Calculated properties

Formula & Symmetry & Method & Result \\
\hline
tetragonal LiSrCaFeN2 & P4_2/m, No. 84 & DFT-r2SCAN & current spin polarization along the optimal direction 0.0 %; maximum altermagnetic splitting ΔE_max 0.00 eV; mean altermagnetic spin-splitting energy ⟨ΔE⟩ 0.000 eV; energy by which the lowest altermagnetic ordering is favored over its best non-AM competitor -1.4 meV per magnetic atom \\
orthorhombic MgMn4Se5 & Cmcm, No. 63 & r2SCAN+rVV10 & current spin polarization along the optimal direction 0.0 %; maximum altermagnetic splitting ΔE_max 0.00 eV; mean altermagnetic spin-splitting energy ⟨ΔE⟩ 0.000 eV; energy by which the lowest altermagnetic ordering is favored over its best non-AM competitor -2.0 meV per magnetic atom \\
orthorhombic CrOsO4 & P2_12_12, No. 18 & r2SCAN+U & current spin polarization along the optimal direction 0.0 %; maximum altermagnetic splitting ΔE_max 0.00 eV; mean altermagnetic spin-splitting energy ⟨ΔE⟩ 0.000 eV; energy by which the lowest altermagnetic ordering is favored over its best non-AM competitor -25.9 meV per magnetic atom \\
tetragonal MnRuO4 & P-42_1m, No. 113 & r2SCAN+U & current spin polarization along the optimal direction 0.0 %; maximum altermagnetic splitting ΔE_max 0.00 eV; mean altermagnetic spin-splitting energy ⟨ΔE⟩ 0.000 eV; energy by which the lowest altermagnetic ordering is favored over its best non-AM competitor -59.9 meV per magnetic atom \\
K3Cu3MnF12 & P-1 & DFT-r2SCAN & current spin polarization along the optimal direction 0.0 %; maximum altermagnetic splitting ΔE_max 0.00 eV; mean altermagnetic spin-splitting energy ⟨ΔE⟩ 0.000 eV; energy by which the lowest altermagnetic ordering is favored over its best non-AM competitor 0.0 meV per magnetic atom \\
Ni3O4 & Cmmm & r2SCAN+U & current spin polarization along the optimal direction 0.0 %; maximum altermagnetic splitting ΔE_max 0.00 eV; mean altermagnetic spin-splitting energy ⟨ΔE⟩ 0.000 eV; energy by which the lowest altermagnetic ordering is favored over its best non-AM competitor -1.8 meV per magnetic atom \\
hexagonal Cr2VS3 & P6_3/mcm, No. 193 & r2SCAN+rVV10 & current spin polarization along the optimal direction 0.0 %; maximum altermagnetic splitting ΔE_max 0.26 eV; mean altermagnetic spin-splitting energy ⟨ΔE⟩ 0.037 eV; energy by which the lowest altermagnetic ordering is favored over its best non-AM competitor 22.7 meV per magnetic atom \\
K3FeF6 & P21/c & r2SCAN+U & current spin polarization along the optimal direction 0.0 %; maximum altermagnetic splitting ΔE_max 0.00 eV; mean altermagnetic spin-splitting energy ⟨ΔE⟩ 0.000 eV; energy by which the lowest altermagnetic ordering is favored over its best non-AM competitor 0.0 meV per magnetic atom \\
hexagonal KMnH3 & P6_3/mmc, No. 194 & DFT-r2SCAN & current spin polarization along the optimal direction 0.0 %; maximum altermagnetic splitting ΔE_max 0.00 eV; mean altermagnetic spin-splitting energy ⟨ΔE⟩ 0.000 eV; energy by which the lowest altermagnetic ordering is favored over its best non-AM competitor -7.6 meV per magnetic atom \\
monoclinic CuWO3F2 & P2_1/m, No. 11 & DFT-r2SCAN & current spin polarization along the optimal direction 0.0 %; maximum altermagnetic splitting ΔE_max 0.00 eV; mean altermagnetic spin-splitting energy ⟨ΔE⟩ 0.000 eV; energy by which the lowest altermagnetic ordering is favored over its best non-AM competitor -1.0 meV per magnetic atom \\
tetragonal CuMnWO6 & P-42_1m, No. 113 & DFT-r2SCAN & current spin polarization along the optimal direction 0.0 %; maximum altermagnetic splitting ΔE_max 0.00 eV; mean altermagnetic spin-splitting energy ⟨ΔE⟩ 0.000 eV; energy by which the lowest altermagnetic ordering is favored over its best non-AM competitor -3.1 meV per magnetic atom \\
NaPr2IrO6 & P21/c & DFT-r2SCAN & current spin polarization along the optimal direction 0.0 %; maximum altermagnetic splitting ΔE_max 0.00 eV; mean altermagnetic spin-splitting energy ⟨ΔE⟩ 0.000 eV; energy by which the lowest altermagnetic ordering is favored over its best non-AM competitor -11.5 meV per magnetic atom \\
cubic KRuO3 & Fd-3m, No. 227 & DFT-r2SCAN & current spin polarization along the optimal direction 0.0 %; maximum altermagnetic splitting ΔE_max 0.00 eV; mean altermagnetic spin-splitting energy ⟨ΔE⟩ 0.000 eV; energy by which the lowest altermagnetic ordering is favored over its best non-AM competitor -8.7 meV per magnetic atom \\
monoclinic Lu2CuRuO6 & P2_1/m, No. 11 & DFT-r2SCAN & current spin polarization along the optimal direction 0.0 %; maximum altermagnetic splitting ΔE_max 0.00 eV; mean altermagnetic spin-splitting energy ⟨ΔE⟩ 0.000 eV; energy by which the lowest altermagnetic ordering is favored over its best non-AM competitor -0.2 meV per magnetic atom \\
monoclinic CaNiSi2O6 & C2/c, No. 15 & r2SCAN+U & current spin polarization along the optimal direction 0.0 %; maximum altermagnetic splitting ΔE_max 0.00 eV; mean altermagnetic spin-splitting energy ⟨ΔE⟩ 0.000 eV \\
monoclinic CoSO4·H2O & C2/c, No. 15 & r2SCAN+U+rVV10 & current spin polarization along the optimal direction 0.0 %; maximum altermagnetic splitting ΔE_max 0.00 eV; mean altermagnetic spin-splitting energy ⟨ΔE⟩ 0.000 eV; energy by which the lowest altermagnetic ordering is favored over its best non-AM competitor -2.4 meV per magnetic atom \\
orthorhombic CaFe3O5 & Cmcm, No. 63 & r2SCAN+U+rVV10 & current spin polarization along the optimal direction 0.0 %; maximum altermagnetic splitting ΔE_max 0.00 eV; mean altermagnetic spin-splitting energy ⟨ΔE⟩ 0.000 eV; energy by which the lowest altermagnetic ordering is favored over its best non-AM competitor -7.2 meV per magnetic atom \\
Na2MnBr4 & Cmmm & r2SCAN+U+rVV10 & current spin polarization along the optimal direction 0.0 %; maximum altermagnetic splitting ΔE_max 0.00 eV; mean altermagnetic spin-splitting energy ⟨ΔE⟩ 0.000 eV \\
monoclinic CuSO4·H2O & C2/c, No. 15 & r2SCAN+rVV10 & current spin polarization along the optimal direction 0.0 %; maximum altermagnetic splitting ΔE_max 0.00 eV; mean altermagnetic spin-splitting energy ⟨ΔE⟩ 0.000 eV; energy by which the lowest altermagnetic ordering is favored over its best non-AM competitor -0.9 meV per magnetic atom \\
tetragonal Na4TiFe2As4 & I-42m, No. 121 & r2SCAN+rVV10 & current spin polarization along the optimal direction 0.0 %; maximum altermagnetic splitting ΔE_max 0.00 eV; mean altermagnetic spin-splitting energy ⟨ΔE⟩ 0.000 eV; energy by which the lowest altermagnetic ordering is favored over its best non-AM competitor -0.1 meV per magnetic atom \\
triclinic NaMn2SbTe & P1, No. 1 & r2SCAN+rVV10 & current spin polarization along the optimal direction 0.0 %; maximum altermagnetic splitting ΔE_max 0.00 eV; mean altermagnetic spin-splitting energy ⟨ΔE⟩ 0.000 eV \\
monoclinic Mn2GeO6 & P2_1, No. 4 & DFT-r2SCAN & current spin polarization along the optimal direction 0.0 %; maximum altermagnetic splitting ΔE_max 0.00 eV; mean altermagnetic spin-splitting energy ⟨ΔE⟩ 0.000 eV; energy by which the lowest altermagnetic ordering is favored over its best non-AM competitor -3.7 meV per magnetic atom \\
elpasolite Cs2KCuF6 & - & DFT-r2SCAN & current spin polarization along the optimal direction 0.0 %; maximum altermagnetic splitting ΔE_max 0.00 eV; mean altermagnetic spin-splitting energy ⟨ΔE⟩ 0.000 eV \\
rhombohedral La2FeAlO6 & R-3, No. 148 & r2SCAN+U & current spin polarization along the optimal direction 0.0 %; maximum altermagnetic splitting ΔE_max 0.00 eV; mean altermagnetic spin-splitting energy ⟨ΔE⟩ 0.000 eV \\
VF2 & Pbca & r2SCAN+U+rVV10 & current spin polarization along the optimal direction 0.0 %; maximum altermagnetic splitting ΔE_max 0.00 eV; mean altermagnetic spin-splitting energy ⟨ΔE⟩ 0.000 eV; energy by which the lowest altermagnetic ordering is favored over its best non-AM competitor -3.4 meV per magnetic atom \\
CrVMoO7 & P-1 & r2SCAN+U & current spin polarization along the optimal direction 0.0 %; maximum altermagnetic splitting ΔE_max 0.00 eV; mean altermagnetic spin-splitting energy ⟨ΔE⟩ 0.000 eV \\
trigonal Na3V3O8 & P-3m1, No. 164 & r2SCAN+U & current spin polarization along the optimal direction 0.0 %; maximum altermagnetic splitting ΔE_max 0.00 eV; mean altermagnetic spin-splitting energy ⟨ΔE⟩ 0.000 eV \\
orthorhombic LaCrSe3 & Pnma, No. 62 & DFT-r2SCAN & current spin polarization along the optimal direction 0.0 %; maximum altermagnetic splitting ΔE_max 0.00 eV; mean altermagnetic spin-splitting energy ⟨ΔE⟩ 0.000 eV; energy by which the lowest altermagnetic ordering is favored over its best non-AM competitor -1.5 meV per magnetic atom \\
monoclinic Mn2TeO6 & P2_1/c, No. 14 & r2SCAN+U & current spin polarization along the optimal direction 0.0 %; maximum altermagnetic splitting ΔE_max 0.00 eV; mean altermagnetic spin-splitting energy ⟨ΔE⟩ 0.000 eV; energy by which the lowest altermagnetic ordering is favored over its best non-AM competitor -16.7 meV per magnetic atom \\
triclinic tungsten(IV) chloride & P-1, No. 2 & r2SCAN+U+rVV10 & current spin polarization along the optimal direction 0.0 %; maximum altermagnetic splitting ΔE_max 0.00 eV; mean altermagnetic spin-splitting energy ⟨ΔE⟩ 0.000 eV \\
cubic KOsO3 & Fd-3m, No. 227 & r2SCAN+rVV10 & current spin polarization along the optimal direction 0.0 %; maximum altermagnetic splitting ΔE_max 0.00 eV; mean altermagnetic spin-splitting energy ⟨ΔE⟩ 0.000 eV; energy by which the lowest altermagnetic ordering is favored over its best non-AM competitor -19.2 meV per magnetic atom \\
trigonal Cs2LiMnH6 & P-3m1, No. 164 & DFT-r2SCAN & current spin polarization along the optimal direction 0.0 %; maximum altermagnetic splitting ΔE_max 0.00 eV; mean altermagnetic spin-splitting energy ⟨ΔE⟩ 0.000 eV \\